Calculated properties

At the RPA@r2SCAN level, Li₂Mg₂BiAs in No. 115 (remark: doubtful: it includes the strain energy of another functional's geometry) shows a formation energy referenced to the F4̄3m phases of LiMgAs and LiMgBi of 29.23 meV per atom.